DFT results

RPBE on r2SCAN geometries predicts that substitutional rhodium on the molybdenum site (Rh<sub>Mo</sub>) in molybdenum hemicarbide (Mo<sub>2</sub>C) (Pbcn) (remark: not checked against measurements) has a dissolution energy of Rh with elemental bulk Rh and Mo as reference states of 0.91 eV. r²SCAN predicts that an In atom (bonded to 5 O and 1 H; to 6 O without the defect; 2.01 Å from the defect) at an O vacancy holding one H (charge +1; as H on metal; the missing O was bonded to 3 In and 1 Zn; nearest metals In at 2.1 Å, In at 2.2 Å, Zn at 2.6 Å, In at 2.7 Å and Zn at 2.9 Å) in non-crystalline In–Ga–Zn oxide with [In]:[Ga]:[Zn] = 3:1:1 (remark: not checked against measurements; a learned potential made the glass; without the cell's charged background, about 0.2 eV higher per unit of positive charge; with the core hole its sign may differ) has a ΔE<sub>B</sub>(In 1s, initial state) with respect to the pristine-film In average of 0.29 eV and an initial-state ΔBE(In 1s) vs. the same atom without the defect of 0.25 eV. r2SCAN+rVV10 predicts that a single Re atom adsorbed on graphene (remark: functionals disagree on its spin) has a shortest interatomic distance to C at the top of the lowest hopping barrier of 3.44 angstrom, a transition-state height above the clean surface's topmost atom, for the lowest-barrier hop of 3.31 angstrom, a Bader charge at the saddle point of the lowest-barrier hop of 0.03 e and an abs(μ<sub>spin</sub>) on the adatom (Hirshfeld, easiest-hop saddle) of 4.95 Bohr magnetons. HISS gives substitutional bismuth on the zinc site (Bi<sub>Zn</sub>) in wurtzite zinc monoxide (net spin moment: 1 μB for charge +2, 0 μB for charge +1) (remark: this method missed its lab check) an ε(2+/+) − E<sub>v</sub> of 0.83 eV and an E<sub>c</sub> − ε(2+/+) of 2.63 eV. transition-state theory on RPBE gives Re_1 on Al(111) (remark: the same calculation in r2SCAN+rVV10 missed its lab check on barriers; the adatom is metastable, as it's lower once it enters or rearranges the surface; functionals disagree on its spin; the prefactor is assumed, and may be tenfold off) a hopping rate per path in the easiest direction at 25 °C of 2.9e+08 s⁻¹, a hopping rate per path in the easiest direction at 100 °C of 2.7e+09 s⁻¹, a hopping rate per path in the easiest direction at 250 °C of 3.7e+10 s⁻¹ and a hopping rate per path in the easiest direction at 400 °C of 1.7e+11 s⁻¹. r2SCAN+rVV10 predicts that the reaction Cr* + F* + H(Me2amd)(g) → Cr(Me2amd)* + HF(g) (Me2amd = N,N'-dimethylacetamidinate) at a top Cr atom (originally bonded to 5 F) on five-coordinate site of CrF<sub>3</sub>(01-12) (1.27 nm² supercell) (remark: not checked against measurements) has a reaction energy of ligand uptake of -1.64 eV. optB88-vdW//rev-vdW-DF2 gives the decomposition of CHOH* into COH* and H* over Si/Ti-terminated TiSi<sub>2</sub>(131) in the C54 phase (lattice constants ordered a < b < c) (remark: not checked against measurements) a reaction energy with each species adsorbed separately of 0.33 eV. r2SCAN on r2SCAN+rVV10 geometries gives the adsorbed product of the step Si-H* + Cu(hfac)2 → Si-Cu(hfac)* + Hhfac on H-terminated Si(100)-(2×1) (one H per dimer atom) (adsorbate coverage of 0.85 per nm²) (remark: the product may have lower forms) an adsorbate-induced vacuum level shift relative to the adsorbate-free surface of 0.58 eV. LAK on r2SCAN geometries predicts that an In atom (bonded to 6 O; 3.54 Å from the defect) at an O vacancy holding one H (charge -1; as H on metal; the missing O was bonded to 1 In, 1 Ga and 2 Zn; nearest metals Ga at 1.8 Å, Zn at 1.8 Å, In at 2.4 Å, Zn at 2.4 Å and Ga at 2.6 Å) in non-crystalline In–Ga–Zn oxide with [In]:[Ga]:[Zn] = 3:2:1 (remark: such values missed their lab check, which had only other elements; a learned potential made the glass; it may ionize in a larger cell; metals trap two of the electrons, and in HSE06 such forms are almost never as stable as charge +1) has a ¹¹⁵In quadrupole coupling C_Q (eQV_zz/h) of 110 MHz. DD-r2SCAN + one-dimensional multiphonon theory with HSE06 coupling predicts that substitutional rhodium on the indium site (Rh<sub>In</sub>) in bixbyite diindium trioxide (Ia-3) (at the In site with 6 O neighbors (average distance 2.18 Å), spin moment 1 μB in the +1 charge state and 0 μB in the 0 charge state) (remark: the host also self-traps holes; such values missed their lab check badly, and real capture can be far faster) has a direct multiphonon hole capture cross-section at 300 K, charge state 0 of 6.5e-20 cm². optB88-vdW//rev-vdW-DF2 predicts that the decomposition of chemisorbed or physisorbed CH<sub>3</sub>NH<sub>2</sub> to surface-bound CH<sub>3</sub>NH and H on Si/Ti-terminated Ti<sub>5</sub>Si<sub>3</sub>(0001) (remark: not checked against measurements; the program warned about an electronic state) has a reaction energy with each species adsorbed separately of -1.71 eV. r2SCAN on HSE06 geometries gives the silicon–chlorine complex (Si<sub>Zr</sub>–Cl<sub>O</sub>) in baddeleyite (zirconium(IV) oxide) (charge 0, spin 1/2, on the O site with 3 Zr at a mean 2.09 Å, about C1 symmetry, nucleus: Zr with 7 O at 2.07 to 2.27 Å, 3.18 Å from the atom with the most spin) (remark: this charge is never the stable one) a Voronoi atomic spin population ρ of 0.173 electrons. LAK on r2SCAN geometries gives Zn<sub>2</sub>SnO<sub>4</sub> (P<sub>4122</sub>), with 6.25% of Zn replaced by Zr (1.5 × 10^21 cm^-3) (neutral dopant in a periodic supercell, site coordinated by 6 O, undoped r2SCAN lattice parameters, site symmetry 2, without SOC) (remark: not checked against measurements; another form is close in energy, and other methods may prefer it) a band center of the lowest Zr d-derived CB state above the valence-band maximum of 4.46 eV, an E<sub>min</sub>(Zr d, CB) − E<sub>VBM</sub> of 4.13 eV, a top of the lowest Zr d level in the conduction band above the valence band edge of 4.56 eV, an occupation of the lowest Zr d level in the conduction band of 0.0 % and a zirconium share of the lowest Zr d band in the conduction band of 54 %. r2SCAN+rVV10//rev-vdW-DF2 gives the reaction Hf(NH2)CpCl2* → Hf(HCl)Cp(NH)Cl* on Hf/N-terminated HfN(100) (remark: the same calculation in rev-vdW-DF2 missed its lab check; probably too high; no saddle, and the path may rise further) an energy barrier of the proposed pathway from the adsorbed reactant of 2.85 eV. BEEF-vdW on rescaled rev-vdW-DF2 geometries gives the Si-terminated IrSi(011) slab with Rh substituted at one Si site 2.7 Å below the surface (b < a < c setting) (remark: the same calculation in rev-vdW-DF2 missed its lab check on pure metals; a whole plane shifted sideways, so it may depend on the slab's size; reference state: a whole plane shifted sideways, so it may depend on the slab's size) a segregation energy relative to the equivalent site 4.5 Å below the surface (negative if this site is favored) of 0.22 eV. HSE06 on r2SCAN geometries gives a Ga atom (bonded to 4 O; 3.34 Å from the defect) at interstitial H (charge +1; as a hydroxyl; nearest metals Ga at 2.4 Å, Ga at 2.4 Å, Ga at 2.8 Å, Ga at 3.0 Å and Ga at 3.3 Å) in Ga<sub>2</sub>O<sub>3</sub> in the amorphous phase (remark: such values missed their lab check; a learned potential made the glass) a nuclear quadrupole coupling constant C_Q of ⁷¹Ga of 10.5 MHz. LAK on r2SCAN geometries predicts that a Ga atom (bonded to 4 O; 2.64 Å from the defect) at an O vacancy (charge +2; the missing O was bonded to 2 Ga and 1 Zn; nearest metals Ga at 2.3 Å, Zn at 2.4 Å, Ga at 2.6 Å, Ga at 3.5 Å and Ga at 3.6 Å) in amorphous In-Ga-Zn oxide (In:Ga:Zn = 1:4:1) (remark: such values missed their lab check; a learned potential made the glass) has a nuclear quadrupole coupling constant C_Q of ⁷¹Ga of 23.7 MHz. GGA-PBEsol gives columbium (Nb) (Im-3m) (pure shear stress on the (112) plane in the [11-1] direction) (remark: the same calculation in r2SCAN missed its lab check; in r2SCAN an instability sets in before the peak) a theoretical strength in shear τ<sub>th</sub> (first local maximum of the Cauchy stress) of 15.1 GPa. RPBE ΔSCF on r2SCAN+rVV10 geometries predicts that a Br atom (in Br3Ti; bonded to Ti, and to Si of the surface) of reacted TiBr4 (split into Br3Ti (on Ni and Si) and Br (on Si)) on bare NiSi(010), in the setting Pnma, whose b is the shortest axis (coverage 0.89 per nm²) (remark: not checked against measurements; the thin slab distorts; the surface is metastable, as it has a lower form; other products may be lower) has a BE(Br 3d5/2) + Φ(adsorbate-free surface) − BE(Br 3d5/2, Br bonded to Ti in TiBr<sub>4</sub> gas) of -2.20 eV. LAK on r2SCAN geometries gives an O atom (bonded to 1 In and 2 Ga; 3.07 Å from the defect) at interstitial H (charge +1; as a hydroxyl; nearest metals Ga at 2.4 Å, Ga at 2.5 Å, Ga at 2.6 Å, Ga at 3.0 Å and Ga at 3.4 Å) in amorphous In-Ga-O with In:Ga = 1:5 (remark: such values missed their lab check; a learned potential made the glass) an electric quadrupole coupling constant C_Q of the O-17 nucleus of 5.71 MHz. RPBE ΔSCF on r2SCAN+rVV10 geometries gives a B atom (bonded to 3 C, and to N of the surface) of intact adsorbed BMe3 on clean TiN(100) (adsorbate coverage of 0.86 per nm²) (remark: its lab check passed, but had no case like this; the hole is probably overscreened in this small cell) a B 1s binding energy (referenced to the Fermi level, calibrated to one measured line) of 190.35 eV. r²SCAN gives an O atom (bonded to 1 In and 3 Ga; 3.54 Å from the defect) at interstitial H (charge +1; as a hydroxyl; nearest metals Ga at 2.5 Å, In at 2.9 Å, In at 2.9 Å, Ga at 3.0 Å and Ga at 3.2 Å) in amorphous In-Ga-O with In:Ga = 1:2 (remark: not checked against measurements; a learned potential made the glass; the structure isn't a minimum in HSE06; without the cell's charged background, about 0.2 eV higher per unit of positive charge; with the core hole its sign may differ) a ΔE<sub>B</sub>(O 1s, initial state) with respect to the pristine-film O average of 0.79 eV and an initial-state ΔBE(O 1s) vs. the same atom without the defect of 0.08 eV. r2SCAN+rVV10 predicts that Mg-Si co-doped h-BN-like AlN (8.33% Mg, 8.33% Si of cation sites), constrained to be planar (-2% biaxial strain relative to the wurtzite phase's (0001) plane, one Al<sub>40</sub>Mg<sub>4</sub>Si<sub>4</sub>N<sub>48</sub> SQS cell) (remark: the same calculation in HSE06 missed its lab check) has a calculated band gap (counting any defect levels) of 3.96 eV. r²SCAN predicts that an O atom (bonded to 2 Ga and 1 Zn at 1.83 to 1.98 Å) in amorphous Ga-Zn-O with Ga:Zn = 5:1 (quenched sample no. 3, free of defects) (remark: such values missed their lab check; a learned potential made the glass) has an electric quadrupole coupling constant C_Q of the O-17 nucleus of 4.69 MHz and an EFG tensor asymmetry of 0.71.